DFT results

TiRuNiGa (P4mm) was studied in LAK, where its calculated E_gap equals 0.0 eV.